{"compound": "H-covered AlN(0001)-2×2 with N adatoms", "system": "neutral Y atom on Al's site, 1.00 nm² surface cell", "method": "RPBE//r²SCAN+rVV10", "remark": "r2SCAN+rVV10 missed its lab check", "segregation energy from the fifth atomic layer to the top atomic layer (a covered site) (negative if favourable) [eV]": -0.19, "segregation energy from the fifth atomic layer to the top atomic layer (a site that bears an adatom) (negative if favourable) [eV]": -2.13, "segregation energy from the fifth atomic layer to the third atomic layer (negative if favourable) [eV]": -1.85}
{"compound": "H-covered GaN(0001) surface", "system": "neutral Be atom on Ga's site, three out of four top-layer atoms carry H, 1.05 nm² simulation cell", "method": "RPBE//r²SCAN+rVV10", "remark": "r2SCAN+rVV10 missed its lab check; the polar slab has an unscreened field", "segregation energy from the fifth atomic layer to the top atomic layer (a covered site) (negative if favourable) [eV]": 0.30, "segregation energy from the fifth atomic layer to the top atomic layer (a threefold site) (negative if favourable) [eV]": -0.59, "energy of segregation to atomic layer 3 from atomic layer 5 (negative values favor segregation) [eV]": -0.05}
{"compound": "H-covered GaN(0001) surface", "system": "neutral Mg atom on Ga's site, three out of four top-layer atoms carry H, 1.05 nm² simulation cell", "method": "HSE06-D3(BJ)//r²SCAN+rVV10", "remark": "r2SCAN+rVV10 missed its lab check; includes a rearrangement of the surface; other bonds change too; the polar slab has an unscreened field", "segregation energy from the fifth atomic layer to the top atomic layer (a covered site) (negative if favourable) [eV]": -1.26}
{"compound": "H-covered AlN(0001)-2×2 with N adatoms", "system": "neutral Ga atom on Al's site, 1.00 nm² surface cell", "method": "r²SCAN+rVV10", "remark": "this method missed its lab check", "segregation energy from the fifth atomic layer to the top atomic layer (a covered site) (negative if favourable) [eV]": -0.38, "segregation energy from the fifth atomic layer to the top atomic layer (a site that bears an adatom) (negative if favourable) [eV]": -0.19, "segregation energy from the fifth atomic layer to the third atomic layer (negative if favourable) [eV]": -0.25}
{"compound": "H-covered GaN(0001) surface", "system": "neutral Sc atom on Ga's site, three out of four top-layer atoms carry H, 1.05 nm² simulation cell", "method": "rev-vdW-DF2//r²SCAN+rVV10", "remark": "r2SCAN+rVV10 missed its lab check", "segregation energy from the fifth atomic layer to the top atomic layer (a covered site) (negative if favourable) [eV]": 0.82, "segregation energy from the fifth atomic layer to the top atomic layer (a threefold site) (negative if favourable) [eV]": -0.30, "energy of segregation to atomic layer 3 from atomic layer 5 (negative values favor segregation) [eV]": 0.02}
{"compound": "H-covered GaN(0001)-(2×2) surface with N adatoms", "system": "neutral In atom on Ga's site, surface cell area 1.05 nm²", "method": "r²SCAN+rVV10", "remark": "this method missed its lab check", "segregation energy from the fifth atomic layer to the top atomic layer (a covered site) (negative if favourable) [eV]": -0.22, "segregation energy from the fifth atomic layer to the top atomic layer (a site that bears an adatom) (negative if favourable) [eV]": -0.70, "energy of segregation to atomic layer 3 from atomic layer 5 (negative values favor segregation) [eV]": -0.70}
{"compound": "H-covered AlN(0001)", "system": "neutral In atom on Al's site, H on three top atoms in four, 1.00 nm² cell", "method": "r²SCAN+rVV10", "remark": "this method missed its lab check; includes a rearrangement of the surface", "segregation energy from the fifth atomic layer to the top atomic layer (a covered site) (negative if favourable) [eV]": -1.28, "segregation energy from the fifth atomic layer to the top atomic layer (a threefold site) (negative if favourable) [eV]": -0.68, "segregation energy from the fifth atomic layer to the third atomic layer (negative if favourable) [eV]": 0.03}
{"compound": "H-covered GaN(0001)-(2×2) surface with N adatoms", "system": "neutral Ge atom on Ga's site, surface cell area 1.05 nm²", "method": "rev-vdW-DF2//r²SCAN+rVV10", "remark": "r2SCAN+rVV10 missed its lab check; the polar slab has an unscreened field", "segregation energy from the fifth atomic layer to the top atomic layer (a covered site) (negative if favourable) [eV]": -0.48, "segregation energy from the fifth atomic layer to the top atomic layer (a site that bears an adatom) (negative if favourable) [eV]": -0.27, "energy of segregation to atomic layer 3 from atomic layer 5 (negative values favor segregation) [eV]": -0.23}